Computed values

Q: What does r²SCAN ΔSCF give for an In atom (neighbours O at 2.06, 2.15, 2.20 and 2.25 Å; H at 1.77 Å; nearest metal Zn at 3.03 Å; 1.77 Å from the defect) at an O vacancy with one H 2.6 Å away (charge -1; as H on metal; the missing O was bonded to 2 In and 2 Zn; the metals nearest to the vacant site are Zn at 1.6 Å, In at 1.9 Å, In at 2.1 Å, Zn at 2.5 Å and Zn at 3.5 Å) in amorphous InGaZnO_x (In/Ga/Zn molar ratio 2/1/1) (remark: not checked against measurements; a learned potential made the glass; metals trap two of the electrons, and in HSE06 such forms are almost never as stable as charge +1; without the cell's charged background, about 0.2 eV higher per unit of positive charge)?
A: The ΔEB(In 3d) with respect to the pristine-film In average is -0.07 eV.

Q: What does HSE06 ΔSCF on r²SCAN+rVV10 geometries give for a Ti atom (in Cl3Ti; bonded to 3 Cl, and to 3 O of the surface) of reacted TiCl4 (split into Cl3Ti (on In and O) and Cl (on In)) on bare bixbyite In2O3(111) (coverage 0.56 per nm²) (remark: its lab check passed, but had no case like this; its calibration, in a metal, may not carry over; other products may be lower; less sure, as electrons probably drifted into a level that the hole pulls down; less sure for a transition metal in a compound)?
A: The Ti 2p3/2 core-level binding energy (CLBE, from the surface's pre-adsorption vacuum level, aligned to one measured peak) is 463.20 eV.